Computed values

Within r²SCAN, an O atom (neighbours Ga at 1.88 Å (which has 4 O), In at 2.09 Å (6 O), In at 2.21 Å (4 O); 2.35 Å from the defect) at an O vacancy with one H 2.1 Å away (charge -1; as H on metal; the missing O was bonded to 1 In and 2 Ga; the metals nearest to the vacant site are Ga at 1.4 Å, In at 1.7 Å, Ga at 2.5 Å, Ga at 3.4 Å and Ga at 3.4 Å) in a-InGaO (In:Ga = 1:1) (remark: not checked against measurements; a learned potential made the glass; the structure isn't a minimum in HSE06; metals trap two of the electrons, and in HSE06 such forms are almost never as stable as charge +1; without the cell's charged background, about 0.2 eV higher per unit of positive charge; with the core hole its sign may differ) is found to have an initial-state contribution to the O 1s binding energy shift from the average over O atoms in the defect-free film of -0.63 eV and an initial-state oxygen 1s core-electron binding energy minus that of the same atom without the defect of -0.87 eV.
An O atom (bonded to 2 In and 1 Ga; 3.23 Å from the defect) at interstitial H (charge +1; as a hydroxyl; nearest metals In at 2.3 Å, In at 2.5 Å, In at 2.8 Å, In at 2.8 Å and In at 2.8 Å) in amorphous In-Ga oxide (In:Ga = 2:1) was studied in r²SCAN (remark: not checked against measurements; a learned potential made the glass; without the cell's charged background, about 0.2 eV higher per unit of positive charge; with the core hole its sign may differ), where its initial-state contribution to the O 1s binding energy shift from the average over O atoms in the defect-free film equals -0.46 eV and its initial-state oxygen 1s core-electron binding energy minus that of the same atom without the defect equals -0.05 eV.
An O atom (bonded to 2 In and 1 Ga; 2.69 Å from the defect) at interstitial H (charge +1; as a hydroxyl; nearest metals Ga at 2.5 Å, In at 2.6 Å, Ga at 2.6 Å, In at 2.7 Å and In at 2.8 Å) in amorphous multicomponent oxide with In, Ga and Zn cations in a mole ratio of 3:2:1 was studied in r²SCAN (remark: not checked against measurements; a learned potential made the glass; without the cell's charged background, about 0.2 eV higher per unit of positive charge; with the core hole its sign may differ), where its initial-state contribution to the O 1s binding energy shift from the average over O atoms in the defect-free film equals -0.60 eV and its initial-state oxygen 1s core-electron binding energy minus that of the same atom without the defect equals 0.03 eV.
Within r²SCAN, an O atom (bonded to 2 In and 2 Zn; 3.85 Å from the defect) at an O vacancy (charge 0; the missing O was bonded to 3 In; nearest metals In at 1.9 Å, In at 2.0 Å, In at 2.6 Å, Ga at 2.7 Å and Ga at 3.2 Å) in amorphous multicomponent oxide with In, Ga and Zn cations in a mole ratio of 2:1:3 (remark: not checked against measurements; a learned potential made the glass; with the core hole its sign may differ) is found to have an initial-state contribution to the O 1s binding energy shift from the average over O atoms in the defect-free film of -0.08 eV and an initial-state oxygen 1s core-electron binding energy minus that of the same atom without the defect of -0.10 eV.
Within r²SCAN, an O atom (bonded to 3 In; 2.85 Å from the defect) at an O vacancy holding one H (charge +1; as H on metal; the missing O was bonded to 3 In and 1 Ga; nearest metals Ga at 1.7 Å, In at 2.4 Å, In at 2.4 Å, In at 2.8 Å and Zn at 3.5 Å) in amorphous multicomponent oxide with In, Ga and Zn cations in a mole ratio of 5:1:6 (remark: not checked against measurements; a learned potential made the glass; without the cell's charged background, about 0.2 eV higher per unit of positive charge; with the core hole its sign may differ) is found to have an initial-state contribution to the O 1s binding energy shift from the average over O atoms in the defect-free film of 0.04 eV and an initial-state oxygen 1s core-electron binding energy minus that of the same atom without the defect of 0.34 eV.
An O atom (bonded to 2 In, 1 Ga and 1 Zn; to 3 In without the defect; 3.93 Å from the defect) at an O vacancy (charge 0; the missing O was bonded to 3 In and 1 Zn; nearest metals In at 1.8 Å, Zn at 2.1 Å, In at 2.3 Å, In at 2.3 Å and Ga at 3.3 Å) in amorphous multicomponent oxide with In, Ga and Zn cations in a mole ratio of 2:1:1 was studied in r²SCAN (remark: not checked against measurements; a learned potential made the glass; with the core hole its sign may differ), where its initial-state contribution to the O 1s binding energy shift from the average over O atoms in the defect-free film equals -0.13 eV and its initial-state oxygen 1s core-electron binding energy minus that of the same atom without the defect equals 0.47 eV.
An O atom (bonded to 1 In and 2 Ga; to 1 In, 2 Ga and 1 Zn without the defect; 3.19 Å from the defect) at interstitial H (charge +1; as a hydroxyl; nearest metals Ga at 2.3 Å, In at 2.6 Å, In at 2.7 Å, In at 2.9 Å and In at 2.9 Å) in amorphous In-Ga-Zn oxide (In:Ga:Zn = 2:3:1) was studied in r²SCAN (remark: not checked against measurements; a learned potential made the glass; without the cell's charged background, about 0.2 eV higher per unit of positive charge; with the core hole its sign may differ), where its initial-state contribution to the O 1s binding energy shift from the average over O atoms in the defect-free film equals 0.16 eV and its initial-state oxygen 1s core-electron binding energy minus that of the same atom without the defect equals 0.20 eV.
Within r²SCAN, an O atom (bonded to 4 Zn; 3.75 Å from the defect) at interstitial H (charge -1; as a hydroxyl; nearest metals Ga at 2.4 Å, Zn at 2.4 Å, Zn at 2.8 Å, Zn at 3.0 Å and Zn at 3.1 Å) in amorphous Ga-Zn oxide (Ga:Zn = 1:5) (remark: not checked against measurements; a learned potential made the glass; metals trap two of the electrons, and in HSE06 such forms are almost never as stable as charge +1; includes a lasting rearrangement of the glass; without the cell's charged background, about 0.2 eV higher per unit of positive charge; with the core hole its sign may differ) is found to have an initial-state contribution to the O 1s binding energy shift from the average over O atoms in the defect-free film of 0.23 eV and an initial-state oxygen 1s core-electron binding energy minus that of the same atom without the defect of 0.05 eV.
An O atom (bonded to 2 In and 1 Ga; 2.39 Å from the defect) at interstitial H (charge -1; as a hydroxyl; nearest metals In at 2.5 Å, In at 2.6 Å, In at 2.6 Å, Ga at 2.7 Å and Zn at 3.0 Å) in amorphous In-Ga-Zn oxide (In:Ga:Zn = 5:1:3) was studied in r²SCAN (remark: not checked against measurements; a learned potential made the glass; it may ionize in a larger cell; metals trap two of the electrons, and in HSE06 such forms are almost never as stable as charge +1; without the cell's charged background, about 0.2 eV higher per unit of positive charge; with the core hole its sign may differ), where its initial-state contribution to the O 1s binding energy shift from the average over O atoms in the defect-free film equals -0.16 eV and its initial-state oxygen 1s core-electron binding energy minus that of the same atom without the defect equals 0.28 eV.
Within r²SCAN, an O atom (bonded to 4 Zn; 2.85 Å from the defect) at an O vacancy holding one H (charge -1; as H on metal; the missing O was bonded to 1 Ga and 3 Zn; nearest metals Zn at 1.3 Å, Ga at 1.7 Å, Zn at 2.0 Å, Zn at 2.1 Å and Zn at 3.2 Å) in a-GaZnO (Ga:Zn = 1:2) (remark: not checked against measurements; a learned potential made the glass; it may ionize in a larger cell; metals trap two of the electrons, and in HSE06 such forms are almost never as stable as charge +1; without the cell's charged background, about 0.2 eV higher per unit of positive charge; with the core hole its sign may differ) is found to have an initial-state contribution to the O 1s binding energy shift from the average over O atoms in the defect-free film of -0.20 eV and an initial-state oxygen 1s core-electron binding energy minus that of the same atom without the defect of 0.15 eV.
An O atom (bonded to 3 Ga; 3.74 Å from the defect) at interstitial H (charge -1; as a hydroxyl; nearest metals Ga at 2.3 Å, Ga at 2.4 Å, Ga at 2.4 Å, Zn at 2.7 Å and Ga at 3.1 Å) in a-GaZnO (Ga:Zn = 5:1) was studied in r²SCAN (remark: not checked against measurements; a learned potential made the glass; metals trap two of the electrons; includes a lasting rearrangement of the glass; without the cell's charged background, about 0.2 eV higher per unit of positive charge; with the core hole its sign may differ), where its initial-state contribution to the O 1s binding energy shift from the average over O atoms in the defect-free film equals 0.41 eV and its initial-state oxygen 1s core-electron binding energy minus that of the same atom without the defect equals -0.06 eV.
Within r²SCAN, an O atom (of a hydroxyl; neighbours Ga at 1.93 Å (which has 5 O), Ga at 2.09 Å (4 O); H at 0.973 Å; 0.97 Å from the defect) at interstitial H (charge -1; as a hydroxyl; nearest metals Ga at 2.4 Å, Ga at 2.5 Å, Ga at 2.6 Å, Ga at 2.8 Å and Zn at 3.0 Å) in a-GaZnO (Ga:Zn = 2:1) (remark: not checked against measurements; a learned potential made the glass; metals trap two of the electrons; includes a lasting rearrangement of the glass; without the cell's charged background, about 0.2 eV higher per unit of positive charge; with the core hole its sign may differ) is found to have an initial-state contribution to the O 1s binding energy shift from the average over O atoms in the defect-free film of -0.09 eV and an initial-state oxygen 1s core-electron binding energy minus that of the same atom without the defect of 0.76 eV.
An O atom (bonded to 2 Ga and 1 Zn; 3.69 Å from the defect) at interstitial H (charge +1; as a hydroxyl; nearest metals Ga at 2.4 Å, Zn at 2.4 Å, Ga at 2.7 Å, Ga at 2.7 Å and Zn at 2.9 Å) in amorphous Ga-Zn oxide (Ga:Zn = 1:1) was studied in r²SCAN (remark: not checked against measurements; a learned potential made the glass; includes a lasting rearrangement of the glass; without the cell's charged background, about 0.2 eV higher per unit of positive charge; with the core hole its sign may differ), where its initial-state contribution to the O 1s binding energy shift from the average over O atoms in the defect-free film equals -0.12 eV and its initial-state oxygen 1s core-electron binding energy minus that of the same atom without the defect equals 0.08 eV.
An O atom (bonded to 1 In and 2 Ga; 2.50 Å from the defect) at interstitial H (charge -1; as H on metal; nearest metals In at 1.8 Å, Ga at 2.3 Å, Ga at 2.5 Å, In at 3.0 Å and In at 3.1 Å) in a-InGaO (In:Ga = 1:2) was studied in r²SCAN (remark: not checked against measurements; a learned potential made the glass; usually not the lowest form at this charge; without the cell's charged background, about 0.2 eV higher per unit of positive charge; with the core hole its sign may differ), where its initial-state contribution to the O 1s binding energy shift from the average over O atoms in the defect-free film equals 0.43 eV and its initial-state oxygen 1s core-electron binding energy minus that of the same atom without the defect equals -0.17 eV.
Within r²SCAN, an O atom (bonded to 1 In and 3 Zn; 2.99 Å from the defect) at interstitial H (charge -1; as H on metal; nearest metals Zn at 1.6 Å, In at 1.8 Å, Zn at 2.3 Å, Zn at 3.3 Å and In at 3.4 Å) in a-InZnO (In:Zn = 1:2) (remark: not checked against measurements; a learned potential made the glass; usually not the lowest form at this charge; without the cell's charged background, about 0.2 eV higher per unit of positive charge; with the core hole its sign may differ) is found to have an initial-state contribution to the O 1s binding energy shift from the average over O atoms in the defect-free film of -0.14 eV and an initial-state oxygen 1s core-electron binding energy minus that of the same atom without the defect of -0.01 eV.
Within r²SCAN, an O atom (bonded to 4 In; 3.71 Å from the defect) at an O vacancy (charge +2; the missing O was bonded to 2 In and 2 Zn; nearest metals Zn at 2.1 Å, In at 2.4 Å, Zn at 2.5 Å, In at 2.7 Å and In at 3.2 Å) in a-InZnO (In:Zn = 2:1) (remark: not checked against measurements; a learned potential made the glass; without the cell's charged background, about 0.2 eV higher per unit of positive charge; with the core hole its sign may differ) is found to have an initial-state contribution to the O 1s binding energy shift from the average over O atoms in the defect-free film of 0.28 eV and an initial-state oxygen 1s core-electron binding energy minus that of the same atom without the defect of 0.16 eV.